Computed values

InGaSbAs [P4/nmm] by OFR2 (remark: doubtful: it includes the strain energy of another functional's geometry) => mixing enthalpy with respect to P4/nmm InGaSb2 and P4/nmm InGaAs2 -3.275 meV per atom
In2Ga2SbAs3 [P4mm] by PET-OMAD-S (machine-learned potential) (remark: doubtful: the cell and its end members may not have kept one structure) => mixing enthalpy with respect to P4/nmm InGaSb2 and P4/nmm InGaAs2 0.025 meV per atom